Computed values

ωB97M-V/SMD//B3LYP-D4 run on intermediate in the aqueous cleavage of the Si-Cl bond of Si(OSiH3)3-Cl (a cluster model of SiO2 with leftover Cl) by water (helped by HF), 3 further explicit waters, etchant at 1 mol/L, associative path; at this point: adduct finished: Si-Cl WBO (bond to leaving group) = 0.53, IAO-derived charge of the silicon center = 1.79 e, IAO atomic charge on the departing Cl atom = -0.54 e